{"formula": "SrPtCuAl5", "sg": "Imm2", "case": "neutral Al interstitial, 32-atom cell", "xc": "HISS", "density of states within about 0.4 eV of the Fermi level [states/eV per atom]": 0.241}
{"formula": "Al5Ir4Nb (110) surface", "sg": "P4/mmm", "case": "thickness t = 6.3 Å", "xc": "DFT (r2SCAN)", "surface energy [J/m2]": 2.18}
{"formula": "HgMg2Te3", "sg": "Cc", "xc": "revTPSS", "remark": "doubtful: it includes the strain energy of another functional's geometry", "formation energy [eV/atom]": -0.63}
{"formula": "YLa2B6", "sg": "R-3m", "xc": "LDA (VWN)", "density of states within about 0.4 eV of the Fermi level [states/eV per atom]": 0.490}
{"formula": "BeSe", "sg": "P4/nmm", "case": "neutral H interstitial, 64-atom cell", "xc": "rVV10", "computed widest gap near the Fermi level [eV]": 1.614, "computed gap between filled and empty levels [eV]": 1.614, "observed": "undoped BeSe (adamantine, F-43m): band gap 4.3 eV (300 K)"}
{"formula": "monoclinic WNiO4 (110) surface", "case": "thickness t = 10.6 Å", "xc": "DFT (r2SCAN)", "remark": "not the ground state", "ionization potential [eV]": 7.78}
{"formula": "AlMnNb6", "sg": "Pm-3", "case": "neutral manganese vacancy defect (Vac_{Mn}), 32-atom supercell", "xc": "DFT (r2SCAN)", "density of states within about 0.4 eV of the Fermi level [states/eV per atom]": 0.835}
{"formula": "Ga4ZnMn5 (101) surface", "sg": "P4/mmm", "case": "thickness t = 7.9 Å", "xc": "DFT (r2SCAN)", "density of states within about 0.2 eV of the Fermi level [states/eV per atom]": 0.511, "spin polarisation near the Fermi level [%]": -19.70, "largest spin moment on one atom [μB]": 4.112}
{"formula": "Al12NbTi3", "sg": "Im-3m", "xc": "vdW-DF", "remark": "doubtful: it includes the strain energy of another functional's geometry", "formation energy [eV/atom]": -0.32}
{"formula": "AuFr4Br3", "sg": "Cmmm", "case": "zinc substituting for gold (Zn_{Au}), 1/4 substitution", "xc": "DFT (r2SCAN)", "net spin moment of the cell [μB]": 1, "largest spin moment on one atom [μB]": 0.352}
{"formula": "GaV8C4", "sg": "P-1", "case": "neutral carbon vacancy defect (Va_{C}) (site 2 of 2), 26-atom supercell", "xc": "r²SCAN+D3(BJ)-ATM", "density of states within about 0.4 eV of the Fermi level [states/eV per atom]": 0.736}
{"formula": "ZrNb2MoS8", "sg": "Pmm2", "xc": "vdW-DF-C09", "remark": "doubtful: a missing or small moment may come from starting with too little spin, or none", "density of states within about 0.4 eV of the Fermi level [states/eV per atom]": 0.546, "largest spin moment on one atom [μB]": 0.001}
{"formula": "GaInAl2TeSe3", "sg": "Pm", "xc": "PET-MAD-S 1.6+D3(BJ) (machine-learned potential)", "shear modulus (Hill average) [GPa]": 14.84, "Young's modulus (Hill average) [GPa]": 36.89, "highest zone-centre vibration of the computed cell [cm⁻¹]": 391.6, "energy of mixing from In3GaTeSe3 and Al3GaTeSe3 in the R3m structure [meV/atom]": -8.395, "Poisson's ratio (Hill average)": 0.243}
{"formula": "cubic spinel Cr2CuO4", "case": "neutral copper antisite on the chromium site (Cu_{Cr}), 28-atom supercell", "xc": "DFT (PBEsol)", "remark": "doubtful", "density of states within about 0.4 eV of the Fermi level [states/eV per atom]": 0.572, "spin polarisation near the Fermi level [%]": 93.57, "net spin moment of the cell [μB]": 15, "largest spin moment on one atom [μB]": 2.273}
{"formula": "AlAu5", "case": "(10-10) film, thickness ≈ 13 Å, indexed as {11-20} in the underlying hexagonal cell", "xc": "HISS", "density of states within about 0.2 eV of the Fermi level [states/eV per atom]": 0.263}
{"formula": "Cu2Ba3O5", "sg": "Immm", "xc": "BEEF-vdW", "density of states within about 0.2 eV of the Fermi level [states/eV per atom]": 0.225}